r2SCAN gives Ba2HfTiN4 [P4mm] (at 600 K) a median free path (heat carriers) of 9.0 nm, a median speed (heat carriers) of 2.3 km/s and a median lifetime (heat carriers) of 4.6 ps.
r2SCAN predicts that SrCuCrS3 [Cmcm] (at 600 K) has a median free path (heat carriers) of 8.5 nm, a median speed (heat carriers) of 2.7 km/s and a median lifetime (heat carriers) of 3.1 ps.